DFT results

* dissociation of adsorbed CH₃CH₂I into adsorbed CH₂CH₂I and H on the Ir(111) surface precovered with 1.9 MeCp ligands per nm², supercell area of 1.61 nm²: r2SCAN+rVV10//rev-vdW-DF2 (remark: the same calculation in rev-vdW-DF2 missed its lab check on clean surfaces' barriers; the clean surface's cell may differ in width; further bonds break past the saddle) TS energy shift, covered minus clean surface, gas-referenced 0.42 eV
* the reaction HCOOH* → CHOH* + O* on Ru(10-15) precovered with 1.2 chd per nm², 1.69 nm² cell, chd: 1,3-cyclohexadiene: rev-vdW-DF2 (remark: this method missed its lab check on clean surfaces' barriers; the clean surface was searched harder than the layer; the clean surface's cell may differ in width) TS energy shift, covered minus clean surface, gas-referenced 0.08 eV
* the reaction HI* → H* + I* on Mo(110) precovered with 2.9 (CH3)3CN per nm², 1.75 nm² cell: rev-vdW-DF2 (remark: this method missed its lab check on clean surfaces' barriers; the clean surface was searched harder than the layer; the saddle is mainly another motion than the bond's breaking; the clean surface's cell may differ in width; the clean surface's value is doubtful) TS energy shift, covered minus clean surface, gas-referenced 0.34 eV
* H₂O* dissociation into OH* + H* on the Rh(211) surface at an acac coverage of 1.7 nm⁻², 1.78 nm² cell, acac: acetylacetonate: rev-vdW-DF2 (remark: this method missed its lab check on clean surfaces' barriers; the clean surface's cell may differ in width) TS energy shift, covered minus clean surface, gas-referenced 0.04 eV